First-principles data

We ran evGW@r²SCAN on Ba4N2HBr (space group R-3m) and found that its computed width of the largest electronic gap close to EF is 2.280 eV and its computed HOMO-LUMO energy gap ΔEHL is 2.280 eV. We ran r2SCAN on neutral lead on the tellurium site (site 4 of 4) in SnPb5Te6 (space group P2/m) (calculated in a cell of 24 atoms) and found that its computed width of the largest electronic gap close to EF is 0.347 eV and its computed HOMO-LUMO energy gap ΔEHL is 0.000 eV. When sulfur at the oxygen position in PbNiSr3O6 (space group R-3c) (site fraction 1/24) is calculated with PBEsol+DMFT, the largest local d moment surviving at long times in the paramagnet is 1.869 μ_B and the instantaneous d-shell moment (maximum over sites) is 1.908 μ_B. We ran r2SCAN on neutral cobalt on the phosphorus site in MoCoP2 (space group P63/mmc) (calculated in a cell of 32 atoms) and found that its N(E) within ~0.4 eV of EF is 0.410 states/eV per atom, its spin polarisation in the vicinity of the Fermi level is -4.81 %, its total spin magnetic moment of the cell is 3.517 μ_B and its highest spin moment of any atom is 2.149 μ_B. When a film, in (100) orientation, of NiPtFe (thickness ≈ 8 Å, indices referred to the ordered cell, Mn substituted for the outermost Fe) is calculated with HSE06, the net magnetization is 1.69 μB/atom. We ran WC on titanium at the indium position in GaIn6N7 (space group R-3) (site fraction 1/12) (remark: doubtful: it includes the strain energy of another functional's geometry) and found that its substitution energy E_sub is -3.06 eV. When Mo2Nb4SiGe3 (space group Amm2) is calculated with vdW-DF2, the N(E) within ~0.4 eV of EF is 0.727 states/eV per atom and the ΔE_mix vs. P4/mbm Nb2MoSi2 and P4/mbm Nb2MoGe2 is 0.965 meV atom⁻¹. We ran OFR2 on AlGaIrCa (space group C2/m) (remark: doubtful: it includes the strain energy of another functional's geometry) and found that its E_form is -0.68 eV per atom. When a neutral sulfur self-interstitial in Zr4AsN2S (space group P-6m2) (calculated in a cell of 32 atoms) is calculated with BEEF-vdW, the N(E) within ~0.4 eV of EF is 0.396 states/eV per atom. When P substituting for N in HgCoC4N4Se4 (space group P1) (1 in 8) is calculated with PBEsol (remark: doubtful: the cell isn't fully relaxed), the total spin magnetic moment of the cell is 6 μ_B and the highest spin moment of any atom is 2.246 μ_B. When bromine at the sulfur position (site 3 of 3) in ZrHfS3Te (space group P-3m1) (site fraction 1/18) is calculated with r2SCAN (remark: doubtful: it includes the strain energy of another functional's geometry), the substitution energy E_sub is 0.35 eV. In the lab, undoped AgAlTe2 (chalcopyrite, I-42d) shows a band gap of 2.27 eV (direct). We ran mBEEF on gadolinium at the silver position in chalcopyrite silver aluminum telluride (site fraction 1/10) and found that its computed width of the largest electronic gap close to EF is 1.622 eV and its computed HOMO-LUMO energy gap ΔEHL is 0.000 eV. We ran TM on a (110) slab of In2Rh3Mg (space group P4/mmm) (9.0 Å thick film) and found that its N(E) within ~0.2 eV of EF is 0.598 states/eV per atom. We ran LDA on a (100) slab of BiSnAg (space group I4mm) (8.4 Å thick film) and found that its electron work function is 4.48 eV. We ran SCAN on SnAg2RaS4 (space group I222) and found that its orientationally averaged effective hole mass (harmonic average) is 0.508 m₀. We ran PBEsol on the (010) surface of Y2Cu2O5 (space group C2/m) (5.8 Å film) and found that its CBM depth below vacuum is 4.25 eV. When a two-dimensional crystal of Ta7Se12 (space group C2/m) (1 ML) is calculated with HISS, the electron work function is 5.74 eV. We ran LDA on zinc at the gold position in InAuPd2 (space group P4/mmm) (site fraction 1/8) (remark: doubtful: it includes the strain energy of another functional's geometry) and found that its substitution energy E_sub is -0.32 eV. We ran PBEsol on NiRuTi2Ge2 (space group Pmn21) and found that its lowest optical phonon frequency at Γ (imaginary shown as negative) is 92.94 1/cm. We ran r2SCAN on CoPtGe2 (space group P21/m) and found that its N(E) within ~0.4 eV of EF is 0.273 states/eV per atom. We ran r²SCAN+SOC on Al4Y5La (space group P4/mmm) (remark: doubtful: it includes the strain energy of another functional's geometry) and found that its E_form is -0.37 eV per atom. We ran PBEsol on AgRbS3 (space group C2/c) and found that its average electron effective mass is 0.41 m₀. When PtSn2S2Se4 (space group Cm) is calculated with MACE-MPA-0+D3(BJ) (machine-learned potential), the isotropic shear modulus μ (Hill approximation) is 21.34 GPa, the Hill-averaged Young's modulus is 54.53 GPa and the Voigt-Reuss-Hill Poisson ratio ν_VRH is 0.278. When bismuth at the nickel position in spinel nickel germanate (site fraction 1/8) is calculated with PBEsol+DMFT, the largest local d moment surviving at long times in the paramagnet is 1.888 μ_B and the instantaneous d-shell moment (maximum over sites) is 1.922 μ_B. We ran PBEsol on a (0001) slab of Sn4Cu2Au (space group R-3m) (8.9 Å thick film) and found that its electron work function is 4.36 eV. When V substituting for Mo (next to 2 Mo and 6 Ta) in Ta3Mo5 (space group P4/mmm) (1 in 20) is calculated with PBEsol, the substitution energy E_sub is 0.20 eV. When niobium at the zirconium position (site 1 of 2) in GaZnZr4C2 (space group P-6m2) (site fraction 1/16) is calculated with HSE06, the N(E) within ~0.4 eV of EF is 0.402 states/eV per atom. When LaBaO (space group P4/nmm) is calculated with r2SCAN, the N(E) within ~0.4 eV of EF is 1.089 states/eV per atom. When neutral scandium on the calcium site in ScCaSb (space group P4/nmm) (calculated in a cell of 24 atoms) is calculated with PBEsol, the N(E) within ~0.4 eV of EF is 1.007 states/eV per atom. We ran r2SCAN on SrClBr (space group P4/nmm) and found that its length of lattice vector a is 5.098 Å and its unit-cell edge length c is 7.192 Å. When antimony at the selenium position (next to 1 Mg and 3 Zn) in Zn2Mg2Se3Te (space group Cm) (site fraction 1/12) is calculated with r2SCAN, the total spin magnetic moment of the cell is 1 μ_B and the highest spin moment of any atom is 0.263 μ_B. We ran rev-vdW-DF2 on a neutral Ge vacancy (next to 4 Cu and 4 Ta) in TaCuGe2 (space group P4/nmm) (32-atom cell, from the pure elements) (remark: doubtful: it includes the strain energy of another functional's geometry) and found that its E_form is 1.46 eV.